First-principles data

We ran PBE on a 2D sheet of ZrHfS₂TeSe and found that its enthalpy of mixing from the two-dimensional end members HfZrS₂Se₂ and HfZrS₂Te₂ of the same structure type is 3.082 meV atom⁻¹.